Calculated properties

formula  symmetry  system  functional  remark  result
polar o-phase (Pca21) HfO₂ (001) film with 4 layers of metal ions and vacuum on both sides  -  polar axis ∥ c, adsorbate-free, P+ and P− faces refer to the as-cut slab  r2SCAN+rVV10  not checked against measurements; the film left that phase as it relaxed, and what it became depends on the search  slab energy in excess of the bulk crystal divided by the total area of both surfaces 1.956 J/m²; excess energy over the monoclinic bulk crystal (space group P21/c) 844.3 meV per cation; electron potential energy in vacuum outside the positive polar surface minus that outside the negative one 0.00 eV
C₂H₄/RuAl(110), clean surface  -  1.00 intact molecules per nm²  rev-vdW-DF2  -  shortest C_ads–Ru_surf bond distance 2.16 Å
a-InGaZnO₄ model prepared by cooling at 270 K/ps  -  O atom (bonded to 3 In and 1 Ga; 3.66 Å from the defect) at interstitial H (charge -1; as H on metal; nearest metals Ga at 1.6 Å, Ga at 2.3 Å, In at 2.5 Å, Ga at 3.0 Å and Ga at 3.2 Å)  HSE06 on r2SCAN geometries  such values missed their lab check; a learned potential made the glass; usually not the lowest form at this charge  NQCC C_Q for ¹⁷O -3.34 MHz
methylated amorphous SiO₂ with 2.8 Si-CH₃/nm² and 1.4 OH/nm² (model of SiOCH)  -  reaction O-H* + SiMe3(NEt2) → O-SiMe3* + HNEt2 (SiMe3(NEt2) = (diethylamino)trimethylsilane), 1.45 nm² slab cell, gas phase at 10 Pa  transition-state theory on r2SCAN+rVV10  this method missed its lab check on sticking probabilities; one patch of a glass that a learned potential made; the slab may have a lower form  Arrhenius activation energy at 250 °C, relative to the adsorbed state 0.58 eV; log10 of the pre-exponential factor for the reaction from the adsorbed state in s⁻¹ at 250 °C 11.6; lg(k/s⁻¹) for the reaction starting from the adsorbed state, 250 °C 6.1; lg(k_rev/s⁻¹), T = 250 °C 0.1; log10 of the fraction of impinging molecules that react at 250 °C -5.2
amorphous In-Ga-Zn oxide (In:Ga:Zn = 2:1:1)  -  O atom (of a hydroxyl; neighbours In at 2.22 Å (which has 5 O), In at 2.30 Å (6 O), In at 2.45 Å (6 O); H at 0.986 Å; 0.99 Å from the defect) at interstitial H (charge +1; as a hydroxyl; nearest metals In at 2.6 Å, Ga at 2.6 Å, In at 2.6 Å, Ga at 2.6 Å and In at 2.9 Å)  r²SCAN  such values missed their lab check; a learned potential made the glass; includes a lasting rearrangement of the glass; the sign means little, as η is near 1  NQCC C_Q for ¹⁷O 5.08 MHz; quadrupole asymmetry parameter η 0.92
the reaction Mo(Cp)* + H* → Mo* + CpH* on Mo(111)  -  -  r2SCAN+rVV10//rev-vdW-DF2  the same calculation in rev-vdW-DF2 missed its lab check; only an estimate, as no saddle converged  barrier height from the separately adsorbed reactants 2.33 eV
β-Si₃N₄(0001) with 6.0 OH/nm² and 6.0 NH/nm²  -  reaction O-H* + Ru(acac)2(CO)2 → O-Ru(acac)(CO)2* + Hacac (Ru(acac)2(CO)2 = bis(acetylacetonato)dicarbonylruthenium), slab cell with a surface area of 1.50 nm²  r2SCAN+rVV10  not checked against measurements; the slab has a lower form  reaction energy from the separated reactants to the adsorbed products -0.16 eV; energy of the separated products relative to the separated reactants 0.90 eV; ΔE_r for non-interacting reactants going to non-interacting products, with the surface annealed 0.52 eV; energy of desorption of the volatile product 1.06 eV
cubic zinc sulfide  -  germanium-for-zinc substitution, global-minimum configuration found for each charge state  r²SCAN  not checked against measurements  elastic dipole P at charge 0, with P_ij = P δ_ij (positive for expansion of the host) 7.0 eV
the reaction CH2CO* → CH2C* + O* on Ru(10-15)  -  -  r2SCAN+rVV10//rev-vdW-DF2  not checked against measurements  reaction energy E_rxn, non-interacting separate adsorbates -1.17 eV
splitting of the adsorbed acetylacetonate complex RhO(acac) into surface-bound Rh(acac) and O species on Rh(211)  -  acac: acetylacetonate  harmonic transition-state theory on optB88-vdW//rev-vdW-DF2  the same calculation in rev-vdW-DF2 missed its lab check on barriers  log10 of the rate constant of the forward reaction in s⁻¹ at 200 °C 8.2; log10 of the rate constant of the forward reaction in s⁻¹ at 300 °C 9.0; log10 of the rate constant of the forward reaction in s⁻¹ at 400 °C 9.6; log10 of the reverse rate coefficient in s⁻¹ per surface site at 300 °C, for unit coverages of the reacting species 9.1
16-formula-unit cell of brookite TiO₂ with 1 Te substituted for Ti  -  fully relaxed, space group P1  r2SCAN+rVV10  not checked against measurements; the brookite cell's phonons weren't tested  average Ti–ligand bond length 1.947 Å; Ti effective coordination number 5.8; average Te–ligand bond length 2.056 Å; Te effective coordination number 5.3
diamond cubic silicon  -  interstitial cadmium, spin-polarized, total moment 1 μB at charge state +1 and 0 μB at charge state 0, not the lowest-energy structure but a metastable one at charge state 0  r²SCAN  one charge is never the lowest (negative U); such values missed their lab check  FWHM at 0 K of the luminescence from electron capture by a centre of charge +1 0.03 eV; emission FWHM at 0 K for hole capture in charge state 0 0.03 eV
dissociation of SiF₂Cl₂ into SiFCl₂ and F in the gas phase  -  -  ωB97M-V//ωB97X-D3(BJ)  not checked against measurements  BDE at 0 K 6.78 eV
the aqueous cleavage of the Si-N bond of Si(OH)3-NHCH3 (a cluster model of SiCN) by acid hydrolysis with H3O⁺  -  3 further explicit waters, etchant at 1 mol/L, associative path  DLPNO-CCSD(T)/CBS//B3LYP-D4 plus ωB97M-V/SMD solvation  this method missed its lab check  Gibbs free energy of the reactant complex relative to the separated reactants at 25 °C -19.7 kJ/mol; ΔG_TS1 relative to the sum of the isolated reactants (Si–O bond making, T = 25 °C) -11.1 kJ/mol; G_rel of the intermediate (adduct, 25 °C, separated reactants as reference) -21.9 kJ/mol; Gibbs free energy ΔG at 25 °C of the second transition state, in which the Si–N bond breaks and H is transferred, referenced to infinitely separated reactants 17.7 kJ/mol; ΔG_PC relative to isolated reactants (T = 25 °C) -88.3 kJ/mol
the Σ97 (5 5 12)[1-10] symmetric tilt grain boundary in bcc W  -  -  PBEsol + spin-orbit coupling + Landauer transport  the same calculation in r2SCAN missed its lab check  RA product 1.38 fΩ m²; average reflection probability R 52.2 %; conductance per area from the Landauer formula 0.3781 ×10¹⁵ S/m²
ZrO₂:Be (Pca2₁, 3.12% cation-site substitution, 1.56% of O sites vacant for charge balance)  -  (111)-oriented film, ε = 0% (biaxial), one Zr₃₁BeO₆₃ special quasirandom structure, monodomain, x1 along the long cell axis, x3 along P referenced to fluorite  r²SCAN  not checked against measurements  elastic constant C44 80 GPa; elastic constant C55 68 GPa; elastic constant C66 108 GPa
second transition state in the aqueous cleavage of the Si-N bond of Si(OSiH3)2(OH)-NHSiH3 (a cluster model of silicon oxynitride) by water (helped by H3PO4)  -  3 further explicit waters, etchant at 1 mol/L, associative path; at this point: H transfer  B3LYP-D4/C-PCM  -  Si–N distance to the leaving group 1.976 Å; modulus of the imaginary frequency ω_i 597 cm^-1
isolated Rh⁰–I⁰ atom pair  -  lowest unrestricted SCF solution located  scalar-relativistic r2SCAN  -  net number of unpaired spins at a separation of 1.5 Å 2; net number of unpaired spins at a separation of 1.6 Å 2; net number of unpaired spins at a separation of 1.8 Å 2; net number of unpaired spins at a separation of 2 Å 2; net number of unpaired spins at a separation of 2.2 Å 2
F adatom defect in free-standing monolayer WSe₂ (2H phase)  -  -  HSE06  such sites, shapes and spins missed their lab check  total magnetic moment (spin only) in charge state +1 0.0 μ_B; d(F–Se) to the nearest neighbour at q = +1 1.75 Å; perpendicular height of the F atom above the sheet's outermost atomic plane for q = +1 1.49 Å; Q_B(F) at q = +1 -0.60 e; total magnetic moment (spin only) in charge state 0 1 μ_B; d(F–Se) to the nearest neighbour at q = 0 1.99 Å
gaseous RuCl2(CO)4  -  name: tetracarbonyldichlororuthenium  ωB97M-V//ωB97X-D3(BJ)  -  E(cation, optimized) − E(cation, neutral geometry) -0.50 eV; energy of the optimised anion (weakly bound fragments) relative to the anion at the neutral geometry -0.92 eV
beryllium- and silicon-codoped wurtzite GaN, with 25% and 25% of cation sites occupied, respectively  -  0 GPa, Ga₂₄Be₁₂Si₁₂N₄₈ quasirandom supercell, single configuration  HSE06  not checked against measurements  unit-cell dimension a 3.038 Å; c-axis lattice constant 4.931 Å
the gas-phase reaction SiH3(OSiMe3) → SiH2 + SiMe3(OH)  -  -  ωB97M-V//PBE0-D3(BJ)  not checked against measurements  enthalpy of activation at 298 K (one step) 330.8 kJ/mol; Gibbs free energy of activation at 298 K and 1 bar (one step) 331 kJ/mol; Gibbs free energy of activation at 500 K and 1 bar (one step) 331 kJ/mol; Gibbs free energy of activation at 700 K and 1 bar (one step) 329 kJ/mol
amorphous In-Ga oxide (In:Ga = 2:1)  -  O atom (bonded to 4 In; 3.29 Å from the defect) at an O vacancy holding two H (charge +2; as one H on metal and a hydroxyl; the missing O was bonded to 4 In; nearest metals In at 2.1 Å, In at 2.2 Å, In at 2.3 Å, In at 2.6 Å and In at 3.6 Å)  r²SCAN  not checked against measurements; a learned potential made the glass; without the cell's charged background, about 0.2 eV higher per unit of positive charge; with the core hole its sign may differ  initial-state O 1s core-level binding energy shift relative to the O average in the defect-free film 0.07 eV; defect-induced initial-state shift in the O 1s binding energy of the same atom 0.29 eV
the gas-phase reaction Ru(iPr-fmd)3 → Ru(iPr-fmd)2 + iPr-fmd  -  iPr-fmd: N,N'-diisopropylformamidinato  ωB97M(2)//PBE0-D3(BJ)  not checked against measurements  DH_298 (bond dissociation enthalpy) 306.1 kJ/mol
bare Pt(111)  -  reaction MoO2Cl2 → MoO2Cl* + Cl* at a full inhibitor layer of (dimethylamino)trimethylsilane (bound by SiMe3(NMe2) → SiC5H14N* + ½ H2; 1.8 per nm²), 1.67 nm² cell  optB88-vdW//r2SCAN+rVV10  not checked against measurements  apparent barrier (transition state vs. separated reactants) -0.78 eV; E_TS(inhibited) − E_TS(uninhibited), each at its best site 0.32 eV; reaction energy from the separated reactants to the adsorbed products -0.86 eV
gas-phase dissociation Zn(SiMe3)2⁻ → Zn(SiMe3) + SiMe3⁻  -  -  ωB97M-V//ωB97X-D3(BJ)  not checked against measurements  dissociation energy at 0 K 1.94 eV
[V(NH₃)(H₂O)₅]3+ cation in aqueous media  -  octahedral, spin multiplicity 3  B3LYP-D4/C-PCM with no outer waters  -  length of the V–ammine bond 2.099 Å; d_min(V–OH2) 2.008 Å; max. vanadium–water bond length r(V–O_w) 2.065 Å
freestanding GaN thin film with (10-10) orientation and 6 cation layers derived from the wurtzite structure (P63mc)  -  (2×1) cell, 2 NH₃(ads)/33 Å² on each side  r2SCAN+rVV10  not checked against measurements; sensitive to the arrangement of H  magnitude of the vacuum-level offset between the two faces 0.00 eV; Δ(E_vac − E_VBM) relative to the bare film (bulk VBM, mean of the two faces) -0.72 eV
Al-terminated Al₃Ta(110) slab carrying adsorbed Al(CH₃CH(CH₂)CH₃)I2  -  -  detailed balance with unit sticking on RPBE//rev-vdW-DF2  the same calculation in rev-vdW-DF2 missed its lab check on binding energies  log10 of the thermal desorption rate constant k_des in s⁻¹ at 200 °C 8.8; log10 of the thermal desorption rate constant k_des in s⁻¹ at 300 °C 10.4; log10 of the thermal desorption rate constant k_des in s⁻¹ at 400 °C 11.6
wurtzite AlN  P63mc  As on Al's site, charge -1, spin 1/2, about Cs symmetry, nucleus: Al with 4 N at 1.87 to 1.88 Å, 3.2 Å from the atom with the most spin, mean of 2 alike  DD-PBE0 on HSE06 geometries  this charge is never the stable one; the isotropic part lacks core polarization  isotropic hyperfine parameter a for ²⁷Al 5.37 MHz; b(²⁷Al) = (A_∥ − A_iso)/2 0.59 MHz
m-zirconia  -  copper-for-zirconium substitution, charge +2, spin 3/2, about C1 symmetry, nucleus: Cu with 4 O at 1.80 to 1.84 Å, part of the defect, 1.84 Å from the atom with the most spin  DD-PBE0 on HSE06 geometries  transition-metal guests' couplings missed their lab check; a lower, rearranged state exists; the ground state is unsure  isotropic hyperfine coupling constant a_iso for ⁶³Cu -32.0 MHz; ⁶³Cu anisotropic hyperfine constant b (A∥ = a + 2b) 6.10 MHz
gas-phase reaction LaF3 + NH3 → LaF2(NH2) + HF  -  -  PBE0-D3(BJ)  not checked against measurements  reaction enthalpy change, ΔH_rxn (298 K) 136.7 kJ/mol; reaction entropy at 298 K and 1 bar 5 J/(mol K)